{"formula": "Ti2Rh", "sg": "I4/mmm, No. 139", "case": "J ∥ [1-10] on (111), single crystal, Fuchs-Sondheimer-type diffuse surfaces with p = 0", "xc": "r2SCAN + a Boltzmann size-effect model", "remark": "not checked against measurements; its bulk resistivity comes from a calculation that missed its lab check", "square-wire resistivity at 295 K (5 nm wide) [μΩ cm]": 25.8, "square-wire resistivity at 295 K (10 nm wide) [μΩ cm]": 17.1, "square-wire resistivity at 295 K (20 nm wide) [μΩ cm]": 12.5}
{"formula": "ScGe2 (scandium digermanide)", "sg": "Cmcm, No. 63", "case": "J ∥ [100] on (001), single crystal, Fuchs-Sondheimer-type diffuse surfaces with p = 0", "xc": "r2SCAN + a Boltzmann size-effect model", "remark": "not checked against measurements; its bulk resistivity comes from a calculation that missed its lab check", "square-wire resistivity at 295 K (5 nm wide) [μΩ cm]": 48.6, "square-wire resistivity at 295 K (10 nm wide) [μΩ cm]": 33.4, "square-wire resistivity at 295 K (20 nm wide) [μΩ cm]": 25.8}
{"formula": "NbS (niobium monosulfide)", "sg": "P-6m2, No. 187", "case": "single-crystalline, (11-20) top surface, in-plane current with I ⟂ [0001], specularity parameter p = 0 at all surfaces", "xc": "r2SCAN + a Boltzmann size-effect model", "remark": "not checked against measurements; its bulk resistivity comes from a calculation that missed its lab check", "square-wire resistivity at 295 K (5 nm wide) [μΩ cm]": 43.2, "square-wire resistivity at 295 K (10 nm wide) [μΩ cm]": 32.8, "square-wire resistivity at 295 K (20 nm wide) [μΩ cm]": 27.7}
{"formula": "D022 Al3V", "sg": "I4/mmm", "case": "averaged over orientations, single crystal with fully diffuse surfaces, D022 structure", "xc": "r2SCAN + a Boltzmann size-effect model", "remark": "not checked against measurements; its bulk resistivity comes from a calculation that missed its lab check", "square-wire resistivity at 295 K (5 nm wide) [μΩ cm]": 248, "square-wire resistivity at 295 K (10 nm wide) [μΩ cm]": 148, "square-wire resistivity at 295 K (20 nm wide) [μΩ cm]": 94.8, "square-wire resistivity at 295 K (50 nm wide) [μΩ cm]": 59.6}